Calculated properties

compound	case	functional	remark	lattice contribution to thermal conductivity at room temperature including boundary scattering with L$_{b}$ = 20 nm [W/(m K)]	lattice contribution to thermal conductivity at room temperature including boundary scattering with L$_{b}$ = 100 nm [W/(m K)]	lattice contribution to thermal conductivity at room temperature including boundary scattering with L$_{b}$ = 1000 nm [W/(m K)]
3C-SiC	C-site Mo, charge +2, Mo relaxed off the site, no free-carrier scattering, 1e20 defects/cm³	HSE06 (partly with r2SCAN force constants) + T-matrix and Boltzmann transport	the same calculation in r2SCAN missed its lab check on dopants that give free carriers; the defect's scattering is probably a little low; may not be converged in the phonon mesh; from a small supercell, whose images affect the defect strongly	26.6	50.2	72.2